DFT results

Calculations on triclinic NiO2F2 in P-1 (on the lattice of PdO2F2) with PBEsol+SOC yield a net magnetization of 0.00 μB/atom.

Calculations on trigonal Eu2O2Se in P-3m1 (-3% uniaxial strain along [11-20]) with hybrid DFT (HSE06) yield a net magnetization of 2.40 μB/atom.

Calculations on rhombohedral CuPtF6 in R-3 (+2% uniaxial strain along [0001]) with hybrid DFT (HSE06) yield a net magnetization of 0.12 μB/atom.

Calculations on Ni2Bi in Fd-3m with DFT-PBEsol yield a net magnetization of 0.23 μB/atom.

Calculations on trigonal CaMgVI6 in P312 (-1% biaxial strain in the (0001) plane) with TM yield a net magnetization of 0.33 μB/atom.

Calculations on trigonal Fe2In3 in P-3m1 with hybrid DFT (HSE06) yield a net magnetization of 1.00 μB/atom.

With AM05, we obtain for tetragonal MnCuFe2Pt2Ni6 in I4mm a net magnetization of 1.06 μB/atom.

With hybrid DFT (HSE06), we obtain for Fe8Ga2AlZn in P-1 a net magnetization of 1.76 μB/atom.

Calculations on tetragonal Nb5Fe in P4/mmm with WC (remark: doubtful) yield a net magnetization of 0.07 μB/atom.

Calculations on monoclinic CuAuF4 in C2/m with HSE06+D3(BJ) yield a net magnetization of 0.00 μB/atom.

With rMS-RPBEl, we obtain for hexagonal NbRu3Co2 in P-6m2 a net magnetization of 0.45 μB/atom.

Calculations on tetragonal Mn3FeAl4 in P4/mmm (+3% biaxial strain in the (110) plane) with DFT (LDA) yield a net magnetization of 0.75 μB/atom.